First-principles data

DFT (r2SCAN) predicts that an O atom (bonded to 2 Ga; to 2 Ga and 1 Zn without the defect; 2.51 Å from the defect) at an O vacancy (charge +2; the missing O was bonded to 2 Ga and 1 Zn; nearest metals Ga at 1.8 Å, Zn at 1.9 Å, Ga at 2.7 Å, In at 3.1 Å and Zn at 3.1 Å) in amorphous In-Ga-Zn oxide (In:Ga:Zn = 1:3:6) (remark: such values missed their lab check; a learned potential made the glass) has a quadrupole coupling C_Q of ¹⁷O of 5.65 MHz and a field-gradient asymmetry η of 0.84. DFT (r2SCAN) predicts that an O atom (bonded to 3 In and 1 Ga at 1.86 to 2.37 Å) in amorphous In-Ga oxide (In:Ga = 2:1) (defect-free, quenched sample 8) (remark: such values missed their lab check; a learned potential made the glass) has a quadrupole coupling C_Q of ¹⁷O of -2.61 MHz and a field-gradient asymmetry η of 0.62. LAK on r2SCAN geometries gives an O atom (bonded to 3 In and 1 Zn; 2.97 Å from the defect) at interstitial H (charge -1; as H on metal; nearest metals Zn at 1.9 Å, In at 1.9 Å, Zn at 1.9 Å, Zn at 3.2 Å and Zn at 3.2 Å) in non-crystalline In-Zn oxide of metal composition In:Zn = 1:2 (remark: such values missed their lab check; a learned potential made the glass; usually not the lowest form at this charge; includes a lasting rearrangement of the glass) a quadrupole coupling C_Q of ¹⁷O of 3.25 MHz. DFT (r2SCAN) predicts that an O atom (bonded to 1 In and 2 Ga; 3.46 Å from the defect) at an O vacancy with one H 2.3 Å away (charge -1; as H on metal; the missing O was bonded to 1 In, 1 Ga and 1 Zn; the metals nearest to the vacant site are Ga at 1.6 Å, In at 1.8 Å, Zn at 2.6 Å, Zn at 2.9 Å and Ga at 3.4 Å) in amorphous In-Ga-Zn oxide (In:Ga:Zn = 2:1:1) (remark: such values missed their lab check; a learned potential made the glass; metals trap two of the electrons, and in HSE06 such forms are almost never as stable as charge +1) has a quadrupole coupling C_Q of ¹⁷O of 5.12 MHz and a field-gradient asymmetry η of 0.56. HSE06 on r2SCAN geometries predicts that an O atom (bonded to 3 Ga; 3.68 Å from the defect) at interstitial H (charge -1; as H on metal; nearest metals Ga at 1.6 Å, Ga at 2.0 Å, Ga at 2.7 Å, Ga at 2.9 Å and Ga at 2.9 Å) in amorphous Ga2O3 (remark: such values missed their lab check; a learned potential made the glass; usually not the lowest form at this charge) has a quadrupole coupling C_Q of ¹⁷O of 6.04 MHz. HSE06 on r2SCAN geometries predicts that an O atom (bonded to 2 Ga and 1 Zn; 2.64 Å from the defect) at interstitial H (charge -1; as H on metal; nearest metals Ga at 1.7 Å, Zn at 1.8 Å, Ga at 2.2 Å, Zn at 3.0 Å and Ga at 3.1 Å) in amorphous Ga-Zn oxide (Ga:Zn = 2:1) (remark: such values missed their lab check; a learned potential made the glass; usually not the lowest form at this charge) has a quadrupole coupling C_Q of ¹⁷O of 5.35 MHz. HSE06 on r2SCAN geometries predicts that an O atom (bonded to 1 In, 1 Ga and 1 Zn; 2.59 Å from the defect) at an O vacancy (charge 0; the missing O was bonded to 2 In and 2 Ga; nearest metals Ga at 1.6 Å, In at 2.0 Å, In at 2.2 Å, Ga at 2.2 Å and Zn at 3.5 Å) in amorphous oxide with a metal composition of In:Ga:Zn = 2:3:1 (remark: such values missed their lab check; a learned potential made the glass) has a quadrupole coupling C_Q of ¹⁷O of 2.74 MHz. LAK on r2SCAN geometries gives an O atom (bonded to 3 In; 3.29 Å from the defect) at an O vacancy (charge 0; the missing O was bonded to 4 In; nearest metals In at 1.7 Å, In at 2.0 Å, In at 2.5 Å, In at 2.9 Å and Zn at 3.7 Å) in amorphous oxide with a metal composition of In:Ga:Zn = 10:1:1 (remark: such values missed their lab check; a learned potential made the glass; the sign means little, as η is near 1) a quadrupole coupling C_Q of ¹⁷O of -2.47 MHz. HSE06 on r2SCAN geometries predicts that an O atom (bonded to 4 In; 2.87 Å from the defect) at interstitial H (charge +1; as a hydroxyl; nearest metals In at 2.6 Å, In at 2.6 Å, In at 2.6 Å, In at 2.8 Å and In at 3.2 Å) in amorphous In-Ga oxide (In:Ga = 3:1) (remark: such values missed their lab check; a learned potential made the glass; includes a lasting rearrangement of the glass) has a quadrupole coupling C_Q of ¹⁷O of -2.97 MHz. HSE06 on r2SCAN geometries predicts that an O atom (neighbours In at 2.05 Å (which has 5 O), In at 2.08 Å (5 O), In at 2.13 Å (6 O); 2.53 Å from the defect) at an O vacancy with one H 2.7 Å away (charge -1; as H on metal; the missing O was bonded to 1 Ga and 2 Zn; the metals nearest to the vacant site are Ga at 1.4 Å, Zn at 1.8 Å, Ga at 2.9 Å, Zn at 3.4 Å and Ga at 3.7 Å) in a-InGaZnO4 at a low density of 5.53 g/cm³ (remark: such values missed their lab check; a learned potential made the glass; metals trap two of the electrons, and in HSE06 such forms are almost never as stable as charge +1) has a quadrupole coupling C_Q of ¹⁷O of 5.76 MHz and a field-gradient asymmetry η of 0.30. HSE06 on r2SCAN geometries gives an O atom (bonded to 2 In, 1 Ga and 1 Zn; 3.42 Å from the defect) at interstitial H (charge -1; as a hydroxyl; nearest metals Zn at 2.4 Å, In at 2.5 Å, Zn at 2.7 Å, In at 2.8 Å and In at 3.0 Å) in amorphous oxide with a metal composition of In:Ga:Zn = 4:1:1 (remark: such values missed their lab check; a learned potential made the glass; it may ionize in a larger cell; metals trap two of the electrons, and in HSE06 such forms are almost never as stable as charge +1) a quadrupole coupling C_Q of ¹⁷O of 2.80 MHz. DFT (r2SCAN) predicts that an O atom (bonded to 1 In, 1 Ga and 1 Zn at 1.84 to 2.05 Å) in amorphous oxide with a metal composition of In:Ga:Zn = 2:1:2 (undefected host, quenched structure no. 5) (remark: such values missed their lab check; a learned potential made the glass) has a quadrupole coupling C_Q of ¹⁷O of 5.57 MHz and a field-gradient asymmetry η of 0.07. HSE06 on r2SCAN geometries predicts that an O atom (bonded to 3 In; 3.74 Å from the defect) at an O vacancy (charge 0; the missing O was bonded to 3 In; nearest metals In at 1.7 Å, In at 2.3 Å, In at 2.5 Å, In at 3.0 Å and In at 3.2 Å) in non-crystalline In-Zn oxide of metal composition In:Zn = 2:1 (remark: such values missed their lab check; a learned potential made the glass; the structure isn't a minimum in HSE06) has a quadrupole coupling C_Q of ¹⁷O of 6.04 MHz. HSE06 on r2SCAN geometries gives an O atom (bonded to 3 In and 1 Zn; 3.07 Å from the defect) at an O vacancy holding one H (charge +1; as H on metal; the missing O was bonded to 3 In and 1 Zn; nearest metals In at 2.1 Å, In at 2.2 Å, Zn at 2.2 Å, In at 2.4 Å and Ga at 2.9 Å) in amorphous oxide with a metal composition of In:Ga:Zn = 3:1:1 (remark: such values missed their lab check; a learned potential made the glass; the sign means little, as η is near 1) a quadrupole coupling C_Q of ¹⁷O of 2.28 MHz. HSE06 on r2SCAN geometries predicts that an O atom (bonded to 1 Ga and 2 Zn; 2.83 Å from the defect) at interstitial H (charge -1; as a hydroxyl; nearest metals Zn at 2.4 Å, Ga at 2.5 Å, Zn at 2.6 Å, Ga at 2.6 Å and In at 3.1 Å) in amorphous In-Ga-Zn oxide (In:Ga:Zn = 1:4:1) (remark: such values missed their lab check; a learned potential made the glass; metals trap two of the electrons, and in HSE06 such forms are almost never as stable as charge +1; includes a lasting rearrangement of the glass; the sign means little, as η is near 1) has a quadrupole coupling C_Q of ¹⁷O of -4.97 MHz. LAK on r2SCAN geometries gives an O atom (bonded to 2 Ga and 2 Zn; 3.77 Å from the defect) at an O vacancy (charge +2; the missing O was bonded to 1 Ga and 3 Zn; nearest metals Zn at 2.1 Å, Ga at 2.3 Å, Zn at 2.5 Å, Zn at 2.7 Å and Zn at 2.9 Å) in non-crystalline Ga-Zn oxide of metal composition Ga:Zn = 1:2 (remark: such values missed their lab check; a learned potential made the glass; includes a lasting rearrangement of the glass) a quadrupole coupling C_Q of ¹⁷O of 2.53 MHz. HSE06 on r2SCAN geometries gives an O atom (bonded to 2 In and 1 Ga at 1.83 to 2.20 Å) in amorphous oxide with a metal composition of In:Ga:Zn = 3:2:1 (undefected host, quenched structure no. 8) (remark: such values missed their lab check; a learned potential made the glass) a quadrupole coupling C_Q of ¹⁷O of 4.88 MHz. HSE06 on r2SCAN geometries gives an O atom (bonded to 1 In and 2 Ga; 2.54 Å from the defect) at an O vacancy (charge 0; the missing O was bonded to 3 Ga; nearest metals Ga at 1.9 Å, Ga at 2.2 Å, Ga at 2.4 Å, Ga at 2.6 Å and Ga at 3.9 Å) in amorphous In-Ga oxide (In:Ga = 1:5) (remark: such values missed their lab check; a learned potential made the glass) a quadrupole coupling C_Q of ¹⁷O of 6.05 MHz. DFT (r2SCAN) gives an O atom (bonded to 2 Ga and 1 Zn at 1.86 to 2.02 Å) in non-crystalline Ga-Zn oxide of metal composition Ga:Zn = 5:1 (undefected host, quenched structure no. 5) (remark: such values missed their lab check; a learned potential made the glass; the sign means little, as η is near 1) a quadrupole coupling C_Q of ¹⁷O of -4.30 MHz and a field-gradient asymmetry η of 0.90. DFT (r2SCAN) gives an O atom (bonded to 3 In and 1 Ga at 1.94 to 2.38 Å) in non-crystalline In-Ga oxide of metal composition In:Ga = 1:1 (undefected host, quenched structure no. 6) (remark: such values missed their lab check; a learned potential made the glass) a quadrupole coupling C_Q of ¹⁷O of -2.01 MHz and a field-gradient asymmetry η of 0.67. HSE06 on r2SCAN geometries gives an O atom (bonded to 4 Zn; 3.40 Å from the defect) at an O vacancy holding one H (charge -1; as H on metal; the missing O was bonded to 2 In and 2 Zn; nearest metals In at 2.2 Å, In at 2.3 Å, Zn at 2.4 Å, Ga at 2.9 Å and Zn at 3.0 Å) in amorphous oxide with a metal composition of In:Ga:Zn = 2:1:3 (remark: such values missed their lab check; a learned potential made the glass; it may ionize in a larger cell; metals trap two of the electrons, and in HSE06 such forms are almost never as stable as charge +1) a quadrupole coupling C_Q of ¹⁷O of 2.49 MHz. HSE06 on r2SCAN geometries predicts that an O atom (bonded to 3 In and 1 Zn; 2.59 Å from the defect) at interstitial H (charge +1; as a hydroxyl; nearest metals In at 2.5 Å, In at 2.6 Å, In at 2.7 Å, In at 2.8 Å and In at 3.2 Å) in amorphous In-Zn oxide (In:Zn = 5:1) (remark: such values missed their lab check; a learned potential made the glass) has a quadrupole coupling C_Q of ¹⁷O of -2.23 MHz. DFT (r2SCAN) gives an O atom (bonded to 2 In and 1 Ga; 3.85 Å from the defect) at an O vacancy (charge 0; the missing O was bonded to 3 Ga; nearest metals Ga at 1.5 Å, Ga at 1.5 Å, Ga at 2.4 Å, Ga at 3.0 Å and Ga at 3.0 Å) in non-crystalline In-Ga oxide of metal composition In:Ga = 1:2 (remark: such values missed their lab check; a learned potential made the glass) a quadrupole coupling C_Q of ¹⁷O of 3.03 MHz and a field-gradient asymmetry η of 0.89. DFT (r2SCAN) predicts that an O atom (neighbours Ga at 1.85 Å (which has 4 O), Zn at 1.92 Å (4 O), In at 2.06 Å (4 O); 3.03 Å from the defect) at an O vacancy (charge 0; the missing O was bonded to 1 In, 1 Ga and 1 Zn; nearest metals Ga at 1.7 Å, Zn at 1.7 Å, In at 2.9 Å, Ga at 3.1 Å and Ga at 3.2 Å) in amorphous oxide with a metal composition of In:Ga:Zn = 1:2:1 (remark: such values missed their lab check; a learned potential made the glass; includes a lasting rearrangement of the glass) has a quadrupole coupling C_Q of ¹⁷O of 5.89 MHz and a field-gradient asymmetry η of 0.61. DFT (r2SCAN) predicts that an O atom (bonded to 2 In and 1 Ga; 2.77 Å from the defect) at an O vacancy with one H 4.4 Å away (charge -1; as H on metal; the missing O was bonded to 3 In; the metals nearest to the vacant site are In at 1.5 Å, In at 2.2 Å, Ga at 2.5 Å, In at 2.7 Å and In at 3.5 Å) in amorphous oxide with a metal composition of In:Ga:Zn = 3:1:2 (remark: such values missed their lab check; a learned potential made the glass; it may ionize in a larger cell; metals trap two of the electrons, and in HSE06 such forms are almost never as stable as charge +1; includes a lasting rearrangement of the glass) has a quadrupole coupling C_Q of ¹⁷O of 4.99 MHz and a field-gradient asymmetry η of 0.28. DFT (r2SCAN) gives an O atom (bonded to 4 Zn; 3.36 Å from the defect) at an O vacancy with one H 2.2 Å away (charge -1; as H on metal; the missing O was bonded to 4 Zn; the metals nearest to the vacant site are Zn at 1.6 Å, Zn at 1.6 Å, Zn at 1.9 Å, Zn at 2.3 Å and Zn at 3.4 Å) in amorphous In-Zn oxide (In:Zn = 1:5) (remark: such values missed their lab check; a learned potential made the glass; it may ionize in a larger cell; metals trap two of the electrons, and in HSE06 such forms are almost never as stable as charge +1) a quadrupole coupling C_Q of ¹⁷O of -1.63 MHz and a field-gradient asymmetry η of 0.33. HSE06 on r2SCAN geometries gives an O atom (bonded to 2 Ga and 1 Zn; 3.05 Å from the defect) at interstitial H (charge +1; as a hydroxyl; nearest metals Zn at 2.4 Å, Ga at 2.5 Å, Zn at 2.6 Å, Ga at 2.6 Å and Zn at 2.8 Å) in non-crystalline Ga-Zn oxide of metal composition Ga:Zn = 1:5 (remark: such values missed their lab check; a learned potential made the glass) a quadrupole coupling C_Q of ¹⁷O of 5.21 MHz.